| Compound | Symmetry | System | Method | Remark | Result | measured |
|---|---|---|---|---|---|---|
| monoclinic MgAgF$_4$ | P2$_1$/c, monoclinic | - | r2SCAN | - | lattice constant a 5.490 Å; lattice constant b 4.934 Å; lattice constant c 5.519 Å; density 4.763 g/cm³; mean distance to the nearest neighbour 2.015 Å; β of the conventional cell 103.8 ° | - |
| L12 MnNi$_3$ | Pm$\bar{3}$m, cubic | under uniaxial strain of +1% in the [110] direction | LDA (VWN) | - | density of states within about 0.2 eV of the Fermi level 1.286 states/eV per atom; mean Fermi velocity 2.172 10⁵ m/s; spin polarisation near the Fermi level 14.93 %; largest spin moment on one atom 2.975 μB | unstrained MnNi3 (Pm-3m): ordered moment 3.18 μB (for Mn, ordered alloy, average Mn moment) |
| Nb3Rh | Pm-3n | - | PET-MAD-S 1.6 (machine-learned potential) | - | lowest optical phonon at the zone centre (negative if imaginary) 118.6 cm⁻¹ | - |
| tetragonal LuCo$_2$Ge$_2$ | I4/mmm, tetragonal | - | r2SCAN | without LO-TO splitting | top optical phonon 316 cm-1 | - |
| trigonal Be$_6$S$_5$O | P31m, trigonal | -0.8% equibiaxial strain in (0001) | r2SCAN | without LO-TO splitting | top optical phonon 681 cm-1 | - |
| hexagonal ordered Ta$_{0.5}$Nb$_{0.5}$C | P$\bar{6}$, hexagonal | - | HSE06 | - | calculated band gap 0.00 eV | - |
| rhombohedral ordered Mg$_{0.5}$Zn$_{0.5}$S$_{0.75}$Te$_{0.25}$ | R3m, rhombohedral | +1.5% equibiaxial strain in (0001) | BLYP | without LO-TO splitting | top optical phonon 367 cm-1 | - |
| monoclinic AlGaTe$_3$ | Cc, monoclinic | - | LDA | doubtful: it includes the strain energy of another functional's geometry | energy of mixing from Al2Te3 and Ga2Te3 in the Imm2 structure 2.150 meV/atom | - |
| PtNiSe4 | P2/m | - | M06-SX | - | calculated band gap 0.00 eV | - |
| ZnIn2S2Se2 | P1 | - | PBEsol+D3 | - | energy of formation -0.71 eV/atom | - |
| hexagonal PtIr$_2$Cu$_3$ | P$\bar{6}$m2, hexagonal | - | HSE06 | - | density of states within about 0.2 eV of the Fermi level 0.592 states/eV per atom; shear modulus (Hill average) 84.97 GPa; Young's modulus (Hill average) 227.2 GPa; elastic constant C11 434.7 GPa; elastic constant C12 197.7 GPa; elastic constant C13 129.2 GPa | - |
| tetragonal ordered HgSn$_{0.5}$Si$_{0.5}$Bi$_2$ | I$\bar{4}$, tetragonal | - | PBEsol | - | volume 35.5 Å³/atom | - |
| cubic IrRhZnAl | F$\bar{4}$3m, cubic | -1.6% equibiaxial strain in (110) | LDA (VWN) | - | density of states within about 0.2 eV of the Fermi level 0.249 states/eV per atom; mean Fermi velocity 9.087 10⁵ m/s | - |
| cubic MgYIr$_4$ | F$\bar{4}$3m, cubic | - | r2SCAN+rVV10 | - | energy of formation -0.55 eV/atom | - |
| tetragonal AgCuCdPbSe$_4$ | I$\bar{4}$, tetragonal | - | PBEsol | metallic, and in good metals electrons carry most of the heat; the lattice part leaves out scattering by electrons, so may be too high | lowest optical phonon at the zone centre (negative if imaginary) 36.40 cm⁻¹; mean lattice thermal conductivity at 300 K 2.323 W/(m K); lattice thermal conductivity across the c axis at 300 K 2.415 W/(m K); lattice thermal conductivity along the c axis at 300 K 2.140 W/(m K); mean lattice thermal conductivity at 300 K with a single isotope of each element 2.334 W/(m K) | - |
| tetragonal Ca$_2$LaAlN | P4/mmm, tetragonal | same cell size and shape as Ca$_2$LaInN | r2SCAN | - | resistivity times mean free path, ρλ (along c) 13.95 10⁻¹⁶ Ω m² | - |
| wurtzite GaAs | P6$_3$mc, hexagonal | -1.5% equibiaxial strain in (11$\bar{2}$0) | PBEsol | - | lowest optical phonon at the zone centre (negative if imaginary) 50.90 cm⁻¹; lattice thermal conductivity across the c axis at 300 K 33.33 W/(m K) | unstrained GaAs (F-43m): thermal conductivity 46 W/(m K) (typical value) |
| MgHfO3 | R3c | - | r2SCAN | without LO-TO splitting | top optical phonon 774 cm-1 | - |
| W2GaC | P63/mmc | at 6 GPa | MS-PBEl | - | density of states within about 0.2 eV of the Fermi level 0.512 states/eV per atom | - |
| SnSi7 | R3m | - | PBEsol | without LO-TO splitting | top optical phonon 488 cm-1 | - |
| cubic CrGe | P2$_1$3, cubic | - | MACE-MPA-0 (machine-learned potential) | without LO-TO splitting | top optical phonon 254 cm-1 | - |
| triclinic Cs$_2$Au$_2$HfSe$_3$S | P1, triclinic | - | PBEsol | doubtful | static permittivity 10.1 | - |
| SrPt3Si2 | P6/mmm | - | SevenNet-0 (machine-learned potential) | - | volume 18.2 Å³/atom | - |
| rhombohedral VS$_2$ | R$\bar{3}$m, rhombohedral | - | r2SCAN+D3(BJ) | - | density of states within about 0.4 eV of the Fermi level 0.526 states/eV per atom; spin polarisation near the Fermi level 55.09 %; highest zone-centre vibration of the computed cell 407.0 cm⁻¹; largest spin moment on one atom 1.013 μB | - |
| RbScSe2 | P-3m1 | - | PBEsol | without LO-TO splitting | top optical phonon 276 cm-1 | - |
| tetragonal ordered Mg$_{0.5}$Cd$_{0.5}$Se | P$\bar{4}$m2, tetragonal | -1.5% equibiaxial strain in (100) | LDA | - | energy relative to the unstrained cell 3.040 meV/atom; mean in-plane stress, positive in tension -1.144 GPa | - |
| monoclinic ordered Na$_{0.5}$Li$_{0.5}$CaAs$_{0.5}$P$_{0.5}$ | Pm, monoclinic | - | PBEsol | - | volume 24.5 Å³/atom | - |
| tetragonal NaAgCdGeSe$_4$ | I$\bar{4}$, tetragonal | - | r2SCAN | doubtful | mean electronic relative permittivity 6.198; long-wavelength refractive index (mean over directions) 2.490 | - |
| monoclinic AlBN$_2$ | Pm, monoclinic | +1.5% equibiaxial strain in (100) | r2SCAN+rVV10 | - | longest distance from N to its first shell of neighbours 1.628 Å; strain normal to the (100) plane -0.687 % | - |
| rhombohedral KNa$_2$Au$_3$As$_2$ | R$\bar{3}$m, rhombohedral | - | SG4 | - | shear modulus (Hill average) 15.50 GPa; Young's modulus (Hill average) 40.33 GPa; elastic constant C11 53.26 GPa; elastic constant C12 24.57 GPa; elastic constant C13 21.82 GPa; elastic constant C33 60.75 GPa | - |
| trigonal B$_4$N$_3$As | P3m1, trigonal | -1.2% equibiaxial strain in (0001) | PBEsol | - | volume 7.3 Å³/atom | - |
| L12 Pt$_3$In | Pm$\bar{3}$m, cubic | - | vdW-DF | - | density of states within about 0.2 eV of the Fermi level 0.879 states/eV per atom; mean Fermi velocity 3.596 10⁵ m/s | - |